Within PET-OMAD-S (machine-learned potential), the (11-20) surface of BaAu3Si (space group R3m) (6.8 Å film) (remark: doubtful: the cells may differ in a second way, such as a distortion that only some of them made, so their differences needn't come from the stated change) is found to have a surface energy σ of 0.80 J/m².